DFT results

r2SCAN with semicore states gives an O atom (bonded to 2 In and 2 Ga at 1.93 to 2.24 Å) in a-In-Ga-O (cation ratio In:Ga = 1:2) (non-defective cell, melt-quench realization 5) (remark: such values missed their lab check; a learned potential made the glass) a ¹⁷O C_Q of 1.35 MHz.